Formula & Case & Method & Remark & Isotropic ¹³⁹La hyperfine coupling a [MHz] & Axial ¹³⁹La hyperfine coupling b (A∥ = a + 2b) [MHz] \\
\hline
A-La₂O₃ & substitutional nitrogen on the oxygen site neighboring substitutional silicon on the lanthanum site (N_O–Si_La), charge -1, spin 1/2, on the O site with 4 La at a mean 2.39 Å, about C1 symmetry, nucleus: La with 7 O at 2.40 to 2.91 Å, 3.81 Å from the atom with the most spin & DD-PBE0 on HSE06 geometries & this charge is never the stable one; the cell is far too small for this state; the isotropic part lacks core polarization & 32.1 & 10.6 \\